{"compound": "corundum (aluminum(III) oxide)", "system": "N_O-Cuᵢ", "method": "HSE06", "remark": "the host may rearrange around N_O–Cu_i(-2)", "metastable (-1/-2) defect level above the top of the valence band [eV]": 7.12, "metastable (-1/-2) defect level below the bottom of the conduction band [eV]": 0.98}
{"compound": "RhLi₃H₆", "space_group": "Pnma", "system": "(001)-oriented surface, terminated by H over a half-occupied layer of Li and 2 H, from the bulk band edges", "method": "r2SCAN", "EA [eV]": 2.71}
{"compound": "Au₂AgMg₃Y₃", "space_group": "P6̄2m", "system": "(0001)-oriented surface, terminated by Mg₃Au₂ over Y₃Ag", "method": "r2SCAN", "WF [eV]": 3.53}
{"compound": "Ti4GeSi7", "space_group": "I212121", "system": "(011) surface, ending in half a plane of TiGeSi over TiSi2", "method": "r2SCAN", "surface energy σ [J m⁻²]": 1.98}
{"compound": "rutile titanium(IV) oxide", "space_group": "P4₂/mnm", "system": "Pd_Ti", "method": "HSE06", "remark": "further charges may be stable", "emission linewidth at 300 K for hole capture by the -1 charge state [eV]": 0.68}
{"compound": "YLaTe₃", "space_group": "Cmcm", "system": "Zr_Y", "method": "r²SCAN+rVV10 with HSE06 band edges", "(+1/0) defect level above the top of the valence band [eV]": 0.55, "donor ionization energy (+1/0) [eV]": 0.02}
{"compound": "Ca2P2S6", "space_group": "P21/c", "system": "(100) surface, ending in S over S and Ca", "method": "r2SCAN", "change in distance of the outermost S atoms from the slab midplane on relaxation [Å]": -0.13}
{"compound": "2H-MoS2", "space_group": "P63/mmc", "system": "Cl on S's site next to Ta on Mo's site", "method": "HSE06", "association energy for p-type limit, E_F = E_v (> 0 is attractive) [eV]": 0.68, "association energy for E_F = E_v + E_g/2 (> 0 is attractive) [eV]": 0.68, "association energy for n-type limit, E_F = E_c (> 0 is attractive) [eV]": 0.20, "association energy for neutral defects (> 0 is attractive) [eV]": 1.57}